According to r2SCAN+U, Sr2Ca3V3O13 [P-1, #2] has a formation energy of -3.0 eV/atom.
At the r2SCAN+rVV10 level, (NH4)3CuAl4(NH3)F16 [P1, #1] shows a formation energy of -2.1 eV/atom.
At the r²SCAN level, Na4Li5Mg6GaSb8O32 [I-4] shows a formation energy of -2.1 eV/atom.
At the r²SCAN level, LaCuO3 [Im-3, #204] shows a formation energy of -2.3 eV/atom.
At the r²SCAN level, NaBeAs [P4/nmm, #129] shows a formation energy of -0.5 eV/atom.
According to r²SCAN, Au2InGe3As [Pmma, #51] has a formation energy of 0.0 eV/atom.
According to r2SCAN+rVV10, CsTa16Si4Te16 [P422, #89] has a formation energy of -0.6 eV/atom.
According to r²SCAN, InAlO3 [C2/c, #15] has a formation energy of -2.5 eV/atom.